Simulation summary

Formula	System	Theory	Remark	WF of the uncoated surface [eV]
clean Cu(111)	ordered monolayer of the alcohol C18H38O (R-OH → RO* + ½ H2, R = octadecyl), 3.64 × 10¹⁴ molecules/cm², 1 per cell	optB88-vdW on rev-vdW-DF2 geometries	not checked against measurements; noisy by about 0.05 eV	5.08